{"compound": "gas-phase DEA pathway from CF3OCHF2 to the fragment anion CHF2⁻ and its neutral counterpart CF3O", "system": "parent molecule: difluoromethyl trifluoromethyl ether", "method": "B2GP-PLYP-D3(BJ)//ωB97X-D3(BJ)", "remark": "not checked against measurements", "minimum energy thermochemically required for the reaction at 0 K [eV]": 3.81}
{"compound": "decomposition of adsorbed Al(Me-amd)(CH3)2 to surface-bound Al(Me-amd)(CH3) and CH3 fragments over Al/Sc-terminated Al3Sc(111)", "system": "Me-amd: N,N'-dimethylacetamidinate", "method": "rev-vdW-DF2", "breaking Al-C bond distance at the TS [Å]": 2.17, "abs(ν_imag) at the TS, rigid slab [cm^-1]": 91, "transition-state net Bader charge of the adsorbate [e]": -0.39, "ΔE_ZPE‡ for the forward reaction [eV]": -0.07}
{"compound": "amorphous SiO2 bearing 4.1 OH groups per square nanometer", "system": "S atom (in O2S; bonded to 2 O, and to O of the surface) of reacted SO2 (inserted into a surface Si-O bond), coverage 0.69 per nm²", "method": "HSE06 ΔSCF on r2SCAN+rVV10 geometries", "remark": "its lab check passed, but had no case like this; one small patch, and a learned potential made the glass; the surface is metastable, as it has a lower form; other products may be lower", "S 2p3/2 core ionization energy (relative to the vacuum level of the surface with no adsorbate, calibrated using one experimental peak) [eV]": 174.39}
{"compound": "monoclinic ZrO2, space group P21/c, doped with bismuth (12.5% of cation sites) and containing 3.12% compensating oxygen vacancies", "system": "stress-free, one quasi-random Zr28Bi4O62 cell", "method": "HSE06 on r2SCAN+rVV10 geometries", "remark": "not checked against measurements; the monoclinic phase is strongly distorted", "energy above the polar orthorhombic phase (Pca2_1) [meV per formula unit]": -36.9}
{"compound": "wurtzite AlN alloyed with Mg and Hf at 16.7% and 16.7% of the cation sites, respectively", "system": "(0001) film at -3% biaxial strain, one quasi-random Al32Mg8Hf8N48 cell", "method": "GGA-PBEsol", "remark": "not checked against measurements", "lattice constant a [Å]": 3.146, "c [Å]": 5.184}
{"compound": "atomic Br (one atom) on free-standing graphene with a single-ring hexavacancy lined by 6 N atoms in place of its rim carbons", "system": "at the transition state for passing through", "method": "r2SCAN+rVV10", "remark": "may not be converged", "distortion energy of the sheet [eV]": 0.03}
{"compound": "Al", "space_group": "Fm-3m", "system": "Zn replacing Al at the coherent twin interface with (111) twin plane", "method": "r2SCAN (VASP)", "defect relaxation volume away from the fault, in the bulk-like region [Å^3]": -1.1}
{"compound": "SiCl4 adsorbed on fluorinated bixbyite In2O3(111) with 3.4 bridging F per nm²", "system": "coverage 0.56 per nm², reacted: split into SiCl3 (on In and O) and Cl (on In), 1 Si-Cl bond opened", "method": "rev-vdW-DF2//r2SCAN+rVV10", "remark": "not checked against measurements; other products may be lower", "adsorption energy with surface reaction, referenced to the gas-phase molecule (exothermic negative) [eV]": -1.40}
{"compound": "CO-precovered Rh(111) (4.0 CO per nm²) with adsorbed CHCHCHC(CH)CHC", "system": "1.01 nm² cell", "method": "rev-vdW-DF2", "d(C_ads–Rh_surf), shortest [Å]": 1.96, "r_max(C–C), adsorbate-internal bonds [Å]": 1.49}
{"compound": "gas-phase silyl group transfer between SiCl(CH3)3 and Si2H6 producing CH3SiCl(CH3)SiH3 and SiH3CH3", "method": "PBE0-D3(BJ)//ωB97X-D3(BJ)", "remark": "not checked against measurements", "ΔH of reaction at 298 K [kJ/mol]": 14.4}
{"compound": "model 3 of the SiO2/Si(001) interface", "system": "regular Si-Si bond with added F (charge +1; 0.6 Å into the Si from the interface; nearest its centre are Si at 0.6 Å, O at 1.3 Å and O at 1.9 Å) in a stack", "method": "PBEsol on HSE06 geometries", "remark": "atoms' shifts narrowly missed their lab check; one small model of the interface; the passivant doesn't stay bonded at the defect; the named bond stays whole, and another breaks", "defect-induced initial-state Si 2p core-level shift for one atom 3.2 Å from the defect center [eV]": 1.06, "defect-induced initial-state Si 2p core-level shift for one atom 3.5 Å from the defect center [eV]": 0.39, "defect-induced initial-state O 1s core-level shift for one atom 3.5 Å from the defect center [eV]": 0.45, "defect-induced initial-state O 1s core-level shift for one atom 3.8 Å from the defect center [eV]": 0.33, "defect-induced initial-state O 1s core-level shift for one atom 3.9 Å from the defect center [eV]": 0.28, "defect-induced ΔEB(Si 2p) (initial state, one atom 4.2 Å from the defect center, lower of 2 distinct values there) [eV]": 0.45}
{"compound": "gas-phase reaction TaCl5(NCMe) → TaCl5 + MeCN", "system": "NCMe: acetonitrile", "method": "a collision-limit estimate on ωB97M-V//PBE0-D3(BJ)", "remark": "not checked against measurements", "log10 k∞ (s⁻¹), upper bound, 200 °C": 9.3, "log10 k∞ (s⁻¹), upper bound, 300 °C": 10.8, "log10 k∞ (s⁻¹), upper bound, 400 °C": 11.8}
{"compound": "diamond cubic Si", "space_group": "Fd-3m", "system": "Y on Si's site, charge -1, Y relaxed off the site", "method": "r²SCAN", "off-center displacement of Y [Å]": 0.84}
{"compound": "Ir(111)-(2×2) with 0.25 ML of O in fcc sites", "system": "C atom (in C9H15Pt; bonded to 3 C and Pt) of the adsorbed product of the step Pt(MeCp)Me3 → C9H15Pt* + H* (Pt(MeCp)Me3 dissociates at a C-H bond of the ring's methyl), coverage 0.98 per nm²", "method": "PBEsol ΔSCF on r2SCAN+rVV10 geometries", "remark": "not checked against measurements; the product may have lower forms", "core-level C 1s binding-energy shift (relative to C bonded to 3 C and Pt in gaseous Pt(MeCp)Me3, after adding the adsorbate-free surface's work function) [eV]": -0.27}
{"compound": "dissociative ionization of gas-phase SeOBr2 by electron impact to give SeBr2⁺ + O + 2e⁻", "method": "PBE0-D3(BJ)//ωB97X-D3(BJ)", "remark": "not checked against measurements", "minimum energy thermochemically required for the reaction at 0 K [eV]": 12.34}
{"compound": "P42/nmc ZrO2 containing 6.25 cation% La, compensating O vacancies on 1.56% and further uncompensated O vacancies on 3.12% of the O sites", "system": "stress-free, one quasi-random Zr30La2O61 cell", "method": "LDA", "remark": "not checked against measurements", "shortest pseudocubic lattice parameter [Å]": 5.060, "length of the middle pseudocubic axis [Å]": 5.067, "longest cell edge in the pseudocubic setting [Å]": 5.128}
{"compound": "Li2MgPb", "space_group": "Fm-3m", "system": "r2SCAN structure", "method": "LAK + Boltzmann transport with a constant relaxation time", "remark": "the same calculation in r2SCAN missed its lab check on Hall coefficients for a constant mean free path; the mean Hall coefficient's sign depends on the scattering that is assumed", "weak-field ordinary Hall coefficient at 295 K [×10⁻¹⁰ m³/C]": -1.23}
{"compound": "anatase-phase TiO2 with 1 Ti replaced by Ba and 2 O replaced by F in a cell of 16 formula units", "system": "lowest arrangement found, stress-free, space group P-4m2, the ideal anatase cell's axes a ≤ b, single domain at 0 K and fixed strain", "method": "r2SCAN+rVV10 with PBEsol's Born charges and ε∞", "remark": "this method missed its lab check", "average static dielectric constant": 41.5, "static dielectric constant ε0 in the a direction": 49.1, "b-axis static dielectric constant": 49.1, "c-axis static κ": 26.2}
{"compound": "N on O's site in amorphous In-Ga-Zn oxide (In:Ga:Zn = 2:1:3)", "method": "HSE06 (relaxed in HSE06)", "remark": "a learned potential made the glass; not checked against measurements, and a related check on crystals missed", "std. dev. of the charge-state transition level ε(+1/-1) over sites [eV]": 0.33, "std. dev. of the charge-state transition level ε(+1/0) over sites [eV]": 0.34, "std. dev. of the charge-state transition level ε(0/-1) over sites [eV]": 0.42, "standard deviation of ε(+1/-1) − E_VBM across sites [eV]": 0.30, "standard deviation of ε(+1/0) − E_VBM across sites [eV]": 0.31, "standard deviation of ε(0/-1) − E_VBM across sites [eV]": 0.40}
{"compound": "bulk solid HfF4", "space_group": "C2/c", "system": "etch reaction HfF4(s) + HBr(g) → HfF3Br(g) + HF(g)", "method": "ωB97M-V//r2SCAN+rVV10", "remark": "only r2SCAN+rVV10 has a lab check's verdict", "ΔE_rxn per atom removed (overall reaction) [eV]": 2.95}
{"compound": "bare Ru(0001) slab", "system": "reaction [C6H15O3Si]* + Ru(tmm)(CO)3 → [C6H15O3Si]Ru(tmm)(CO)2* + CO (Ru(tmm)(CO)3 = tricarbonyl(trimethylenemethane)ruthenium) at a full inhibitor layer of trimethoxy(propyl)silane (bound by Si(nPr)(OMe)3 → SiC6H15O3* + ½ H2; 1.9 per nm²), 1.57 nm² cell, gas at 10 Pa", "method": "transition-state theory on r2SCAN+rVV10", "remark": "not checked against measurements; an unconfirmed saddle; with estimated vibrations", "log10 of the attempt frequency for reaction from the adsorbed state in s⁻¹ at 250 °C": 12.5, "log10 k_fwd (k_fwd in s⁻¹, adsorbed reactant) at 250 °C": -5.6}
{"compound": "CH3CCCCH + O → CH2CCCCH + OH reaction with all species adsorbed on Mo(110)", "method": "RPBE//rev-vdW-DF2", "activation energy relative to the separately adsorbed reactants [eV]": 1.70}
{"compound": "cyclo[CH2CH2CH2CH2CH] adsorbed on Si-terminated C49-TiSi2(021) (axes a < c < b)", "method": "rev-vdW-DF2", "remark": "this method missed its lab check", "ΔEf [CH4(g)/H2(g) reference] [eV]": 2.99}
{"compound": "AlN in the flat-layer P6_3/mmc-type hexagonal structure (planarity imposed), with Zn on 12.5% and Hf on 12.5% of cation sites", "system": "stress-free, one quasi-random Al36Zn6Hf6N48 cell", "method": "r2SCAN+rVV10", "remark": "not checked against measurements", "lattice constant a [Å]": 3.362, "c [Å]": 4.293}
{"compound": "fragmentation of an isolated HCOOH molecule into HCO⁻ and OH upon electron attachment", "system": "parent molecule: formic acid", "method": "r2SCAN-D4//ωB97X-D3(BJ)", "remark": "not checked against measurements", "minimum energy thermochemically required for the reaction at 0 K [eV]": 4.32}
{"compound": "gas-phase dissociative electron attachment e⁻ + CuCp(CNMe) → CuCp⁻ + CNMe", "system": "CNMe: methyl isocyanide", "method": "ωB97M-V//ωB97X-D3(BJ)", "remark": "not checked against measurements; a structure keeps a stray imaginary mode", "minimum energy thermochemically required for the reaction at 0 K [eV]": 1.29}
{"compound": "subsurface interstitial C under the Co/Si-terminated CoSi2(110) surface", "system": "1.2 C atoms/nm², most stable site 2.15 to 4.3 Å deep", "method": "BEEF-vdW on rescaled rev-vdW-DF2 geometries", "remark": "the same calculation in rev-vdW-DF2 missed its lab check on pure metals; metastable, as a structure with a displaced host atom lies lower", "energy of absorption of carbon with respect to gaseous CH4 minus 2 H2 (negative when exothermic) [eV]": 3.85, "relative energy (on-surface carbon taken as zero) [eV]": 1.44}
{"compound": "amorphous Al2O3 surface bearing 7.2 OH groups per nm²", "system": "reaction Ru(tmm)(CO)3 → Ru(tmm)(CO)2* + CO (Ru(tmm)(CO)3 = tricarbonyl(trimethylenemethane)ruthenium), 1.11 nm² cell", "method": "rev-vdW-DF2//r2SCAN+rVV10", "remark": "not checked against measurements; one patch of a glass that a learned potential made; the slab has a lower form", "reaction energy to the adsorbed products, relative to the separated reactants [eV]": 0.39, "reaction energy from the separated reactants to the separated products [eV]": 0.69, "energy of desorption of the volatile product [eV]": 0.29}
{"compound": "amorphous InGaZnO4 with a low mass density of 4.75 g cm⁻³", "system": "O atom (bonded to 1 In, 1 Ga and 1 Zn; 3.59 Å from the defect) at an O vacancy (charge +2; the missing O was bonded to 2 In and 1 Zn; nearest metals Zn at 2.4 Å, Zn at 2.8 Å, In at 2.9 Å, Ga at 3.9 Å and Zn at 4.0 Å)", "method": "HSE06 on r2SCAN geometries", "remark": "such values missed their lab check; a learned potential made the glass; includes a lasting rearrangement of the glass", "¹⁷O QCC (C_Q) [MHz]": 6.35}
{"compound": "TiAl3", "space_group": "I4/mmm", "system": "Fe diffusion via vacancies, on Al's site, paired with a vacancy of Al, rich limits set by the pure elements or spontaneous vacancies, ignoring other compounds", "method": "r²SCAN", "remark": "this method missed its lab check; an upper bound; diffusion in real samples may be far faster", "Q with thermal equilibrium vacancies (Ti-rich limit) [eV]": 2.89, "Q with thermal equilibrium vacancies (Al-rich limit) [eV]": 3.47}
{"compound": "amorphous In-Ga-Zn oxide (In:Ga:Zn = 2:1:1)", "system": "O atom (bonded to 1 Ga and 2 Zn; 3.04 Å from the defect) at an O vacancy holding two H (charge +2; as one H on metal and a hydroxyl; the missing O was bonded to 2 Ga and 1 Zn; nearest metals Ga at 1.8 Å, Ga at 1.9 Å, Zn at 2.1 Å, Ga at 2.5 Å and Ga at 3.7 Å)", "method": "HSE06 on r2SCAN geometries", "remark": "such values missed their lab check; a learned potential made the glass", "¹⁷O QCC (C_Q) [MHz]": 5.61}
{"compound": "gas-phase dissociative ionization e⁻ + MoCl4(NCMe)2 → MoCl3(NCMe)2⁺ + Cl + 2 e⁻", "system": "NCMe: acetonitrile", "method": "r2SCAN-D4//ωB97X-D3(BJ)", "remark": "not checked against measurements", "minimum energy thermochemically required for the reaction at 0 K [eV]": 8.94}